Computed values

## Li2GaF5 in P4/mmm, No. 123
r2SCAN results
remark: doubtful
directionally averaged hole effective mass (harmonic mean): 2.817 mₑ

## SrZrPb2O7 in C2
PBEsol results
directionally averaged hole effective mass (harmonic mean): 2.036 mₑ
polycrystalline shear modulus in the Voigt-Reuss-Hill approximation: 50.03 GPa
Hill-averaged Young's modulus: 129.7 GPa
Poisson's ratio (Voigt–Reuss–Hill average): 0.296
vL (polycrystal): 4.753 km s⁻¹